At the DFT (r2SCAN) level, a Ga atom (neighbours O at 1.81, 1.83 and 1.86 Å; H at 1.63 Å; nearest metal Zn at 2.69 Å; 1.63 Å from the defect) at an O vacancy holding one H (charge +1; as H on metal; the missing O was bonded to 1 In, 1 Ga and 1 Zn; nearest metals Zn at 2.0 Å, Ga at 2.0 Å, In at 2.5 Å, Ga at 2.7 Å and Ga at 3.1 Å) in a-InGaZnO4 (remark: such values missed their lab check; a learned potential made the glass) shows a ⁷¹Ga quadrupolar coupling constant C_Q of -13.2 MHz and a η (EFG) of 0.20.